DFT results

crystal, space group, case, method, adsorption energy of whole H2O in r2SCAN [eV]
Zr4Cu3, I4/mmm, (001) surface, r2SCAN meta-GGA, -0.41
Rh5Sn3(201) slab, Pbam, -, r2SCAN meta-GGA, -0.52
Ir3Ge7(211) slab, Im-3m, -, r2SCAN meta-GGA, -0.44
MoNiP2(10-13) slab, P63/mmc, -, r2SCAN meta-GGA, -0.64
Pb4InTe5(31-2) slab, C2/m, -, r2SCAN meta-GGA, -0.38
HfNbNi6(0001) slab, P-6m2, -, r2SCAN meta-GGA, -0.97
Hf5Sn3B(10-10) slab, P63/mcm, -, r2SCAN meta-GGA, -0.95
Pd5PbSi(001) slab, P4/mmm, -, r2SCAN meta-GGA, -0.41
Pd15AgSn4(115) slab, P4/mmm, -, r2SCAN meta-GGA, -0.38
InTaSe2(0001) slab, P-6m2, -, r2SCAN meta-GGA, -0.13
Zr4TaAl3(001) slab, I4/mcm, -, r2SCAN meta-GGA, -1.15
ordered Hf0.5Zr0.5C(110) slab, P4/mmm, -, r2SCAN meta-GGA, -0.69
LiCu3, I4/mmm, (112) surface, r2SCAN meta-GGA, -0.65
HfTa2C2, Immm, (103) surface, r2SCAN meta-GGA, -0.75
Zr7N8(-212) slab, P-1, -, r2SCAN meta-GGA, -0.91
MgZr3N4(100) slab, I4/mmm, -, r2SCAN meta-GGA, -0.65
HfVW(121) slab, Imma, -, r2SCAN meta-GGA, -1.12
Co4Cd(121) slab, I4/m, -, r2SCAN meta-GGA, -0.52
BiCu2O4(110) slab, I41/a, -, r2SCAN meta-GGA, -0.91
Rh5Pb3(041) slab, Pbam, -, r2SCAN meta-GGA, -0.53
Hf2Ni2Pd(110) slab, I4/mmm, -, r2SCAN meta-GGA, -1.09
Cr4Re(310) slab, I4/m, -, r2SCAN meta-GGA, -0.76
HfCu2(11-20) slab, P6/mmm, -, r2SCAN meta-GGA, -0.99
diniobium carbide(0001) slab, P-3m1, -, r2SCAN meta-GGA, -0.74